Calculated properties

MgHfSi<sub>2</sub>O<sub>7</sub> [#5], gallium-on-silicon substitution, substitution level 1/6 | PBE | total spin magnetic moment of the cell: 1 μB | maximum site-projected spin moment: 0.123 μB
ordered Mg<sub>0.5</sub>Cd<sub>0.5</sub>S<sub>0.5</sub>Se<sub>0.5</sub> [#156], neutral cadmium-site vacancy, 36-atom host supercell | r2SCAN+D3(BJ) | total spin magnetic moment of the cell: 2 μB | maximum site-projected spin moment: 0.282 μB
ordered In<sub>0.75</sub>Ga<sub>0.25</sub>P [#38], iron-on-gallium substitution, substitution level 1/4 | r2SCAN | total spin magnetic moment of the cell: 5 μB | maximum site-projected spin moment: 3.400 μB
ordered Sc<sub>0.5</sub>Al<sub>0.5</sub>N [#160], neutral interstitial fluorine, 28-atom host supercell | PW91 | total spin magnetic moment of the cell: 1 μB | maximum site-projected spin moment: 0.138 μB
ZrSnS4 [P-3m1], neutral S vacancy (next to 3 Zr), 24-atom cell | r2SCAN+rVV10 (remark: doubtful: the moment doesn't fit the electron count, so bands are partly filled on this k-mesh) | total spin magnetic moment of the cell: 1.125 μB | maximum site-projected spin moment: 0.131 μB
YN [F-43m], neutral N vacancy, 32-atom cell | rSCAN | total spin magnetic moment of the cell: 1 μB | maximum site-projected spin moment: 0.067 μB
HfSiC<sub>2</sub> [#156], phosphorus-on-carbon substitution (next to 1 Si), substitution level 1/16 | r2SCAN | total spin magnetic moment of the cell: 0.998 μB | maximum site-projected spin moment: 0.141 μB
Li2O [R-3m], neutral Li vacancy, under +1.6% of biaxial strain in the (111) plane, 24-atom cell | PBE (remark: doubtful) | total spin magnetic moment of the cell: 0.437 μB | maximum site-projected spin moment: 0.105 μB
ordered Si<sub>0.75</sub>Ge<sub>0.25</sub>O<sub>2</sub> [#5], neutral interstitial lithium, 24-atom host supercell | PBE+D3(BJ) | total spin magnetic moment of the cell: 1 μB | maximum site-projected spin moment: 0.674 μB
LiGaSiO<sub>4</sub> [#12], neutral lithium-site vacancy, 28-atom host supercell | LDA (remark: doubtful: the moment doesn't fit the electron count, so bands are partly filled on this k-mesh) | total spin magnetic moment of the cell: 0.763 μB | maximum site-projected spin moment: 0.131 μB
Sn3S5Se [P3m1], As substituting for S (site 1 of 5), 1 in 20 | PBE+D3(BJ) (remark: doubtful) | total spin magnetic moment of the cell: 0.109 μB | maximum site-projected spin moment: 0.020 μB
ferroelectric LiNbO<sub>3</sub>, neutral lithium-site vacancy, 40-atom host supercell | PBE | total spin magnetic moment of the cell: 1 μB | maximum site-projected spin moment: 0.104 μB
CrF<sub>3</sub> [#167], cobalt-on-chromium substitution, substitution level 1/8 | vdW-DF-C09 (remark: doubtful: the moment doesn't fit the electron count, so bands are partly filled on this k-mesh) | total spin magnetic moment of the cell: 23.62 μB | maximum site-projected spin moment: 2.752 μB
Ga2S2Te [I41md], neutral Ga vacancy, 30-atom cell | PBE (remark: doubtful) | total spin magnetic moment of the cell: 0.111 μB | maximum site-projected spin moment: 0.025 μB
ordered Ge<sub>1.5</sub>Si<sub>1.5</sub>N<sub>4</sub> [#146], carbon-on-nitrogen substitution (next to 3 Si), substitution level 1/16 | r2SCAN | total spin magnetic moment of the cell: 0.999 μB | maximum site-projected spin moment: 0.384 μB
ordered In<sub>0.5</sub>Ga<sub>0.5</sub>N [#156], zinc-on-gallium substitution, substitution level 1/9 | r2SCAN (remark: doubtful) | total spin magnetic moment of the cell: 0.362 μB | maximum site-projected spin moment: 0.022 μB
ordered AlP<sub>0.25</sub>Sb<sub>0.25</sub>As<sub>0.5</sub> [#82], neutral arsenic-site vacancy (site 1 of 2), 32-atom host supercell | r2SCAN (remark: doubtful) | total spin magnetic moment of the cell: 0.329 μB | maximum site-projected spin moment: 0.033 μB
Mg<sub>3</sub>H<sub>2</sub>Cl<sub>4</sub> [#139], neutral magnesium-site vacancy (4-fold site), 36-atom host supercell | PBEsol | total spin magnetic moment of the cell: 1.998 μB | maximum site-projected spin moment: 0.103 μB
ordered W<sub>0.5</sub>Mo<sub>0.5</sub>SeS [#156], bismuth-on-selenium substitution (next to 3 W), substitution level 1/8 | PBE (remark: doubtful: the moment doesn't fit the electron count, so bands are partly filled on this k-mesh) | total spin magnetic moment of the cell: 0.622 μB | maximum site-projected spin moment: 0.177 μB
HfZr<sub>2</sub>GeO<sub>8</sub> [#6], niobium-on-zirconium substitution (site 1 of 2), substitution level 1/4 | r2SCAN | total spin magnetic moment of the cell: 1 μB | maximum site-projected spin moment: 0.359 μB
t-HfO<sub>2</sub>, tantalum-on-hafnium substitution, substitution level 1/8 | PBE | total spin magnetic moment of the cell: 1 μB | maximum site-projected spin moment: 0.369 μB
InSc<sub>3</sub>O<sub>6</sub> [#146], lead-on-indium substitution, substitution level 1/4 | r2SCAN | total spin magnetic moment of the cell: 1 μB | maximum site-projected spin moment: 0.242 μB
ordered CdS<sub>0.4</sub>Se<sub>0.2</sub>Te<sub>0.4</sub> [#8], chlorine-on-sulfur substitution (site 2 of 2), substitution level 1/6 | HSE06 (remark: doubtful) | total spin magnetic moment of the cell: 0.000 μB | maximum site-projected spin moment: 0.000 μB
ordered W<sub>0.5</sub>Mo<sub>0.5</sub>Se<sub>2</sub> [#12], bismuth-on-molybdenum substitution, substitution level 1/4 | HSE06 (remark: doubtful) | total spin magnetic moment of the cell: 1 μB
MoSe<sub>2</sub>, niobium-on-molybdenum substitution in a sheet, 14.3% Nb doping | WC (remark: doubtful) | total spin magnetic moment of the cell: 0.185 μB | maximum site-projected spin moment: 0.039 μB
Cd<sub>5</sub>HgS<sub>3</sub>Te<sub>3</sub> [#156], bismuth-on-tellurium substitution (site 2 of 3), substitution level 1/9 | r2SCAN (remark: doubtful: the moment doesn't fit the electron count, so bands are partly filled on this k-mesh) | total spin magnetic moment of the cell: 0.705 μB | maximum site-projected spin moment: 0.255 μB
AlSi<sub>2</sub>TaO<sub>8</sub> [#119], neutral silicon-site vacancy (site 2 of 2), 24-atom host supercell | LAK | total spin magnetic moment of the cell: 2 μB | maximum site-projected spin moment: 0.923 μB
ordered AlP<sub>0.375</sub>As<sub>0.625</sub> [#6], neutral aluminum antisite on the arsenic site (site 3 of 5), 32-atom host supercell | r2SCAN (remark: doubtful) | total spin magnetic moment of the cell: 0.222 μB | maximum site-projected spin moment: 0.021 μB
Hg<sub>3</sub>SeTe<sub>2</sub> [#119], arsenic-on-selenium substitution, substitution level 1/5 | r2SCAN (remark: doubtful) | total spin magnetic moment of the cell: 0.498 μB | maximum site-projected spin moment: 0.064 μB
SnSi4C5 [P3m1], neutral Si vacancy (site 3 of 4), 30-atom cell | PBE (remark: doubtful: the moment doesn't fit the electron count, so bands are partly filled on this k-mesh) | total spin magnetic moment of the cell: 2.641 μB | maximum site-projected spin moment: 0.348 μB
InGa<sub>2</sub>N<sub>3</sub> [#186], manganese-on-gallium substitution (site 1 of 2), substitution level 1/12 | PBE (remark: doubtful: the moment doesn't fit the electron count, so bands are partly filled on this k-mesh) | total spin magnetic moment of the cell: 3.875 μB | maximum site-projected spin moment: 3.022 μB
ordered KSn<sub>0.5</sub>Ge<sub>0.5</sub>Sb [#156], bismuth-on-tin substitution (site 1 of 2), substitution level 1/8 | optB86b-vdW (remark: doubtful: the moment doesn't fit the electron count, so bands are partly filled on this k-mesh) | total spin magnetic moment of the cell: 0.712 μB | maximum site-projected spin moment: 0.066 μB